Simulation summary

r²SCAN+rVV10 predicts that NiCoSe4 in C2/m has a volume-normalized absorption cross section of a small nanosphere in water (400–700 nm) of 17 μm²/μm³ and a volume-normalized absorption cross section of a small nanosphere in water (700–1350 nm) of 5.1 μm²/μm³.
r²SCAN+rVV10 predicts that Y8Ge3TeSe4 in R-3m has a volume-normalized absorption cross section of a small nanosphere in water (400–700 nm) of 16 μm²/μm³ and a volume-normalized absorption cross section of a small nanosphere in water (700–1350 nm) of 8.4 μm²/μm³.
r2SCAN gives CaNi5P2 in Immm a volume-normalized absorption cross section of a small nanosphere in water (400–700 nm) of 23 μm²/μm³ and a volume-normalized absorption cross section of a small nanosphere in water (700–1350 nm) of 6.3 μm²/μm³.
r2SCAN predicts that YGaSn2 in P4/mmm has a volume-normalized absorption cross section of a small nanosphere in water (400–700 nm) of 10 μm²/μm³ and a volume-normalized absorption cross section of a small nanosphere in water (700–1350 nm) of 2.5 μm²/μm³.